r2SCAN+U+rVV10 gives Fr2Mn3Cl8 [C2/m] a calculated smallest valence-to-conduction band separation at the same k-point of 3.88 eV and a calculated electronic band gap E_g with SOC included of 3.80 eV.
HSE06 gives Cd1 Ge1 K2 Se4 [I-42m] a calculated smallest valence-to-conduction band separation at the same k-point of 2.82 eV, a calculated electronic band gap E_g with SOC included of 2.54 eV and a calculated direct band gap with SOC of 2.77 eV.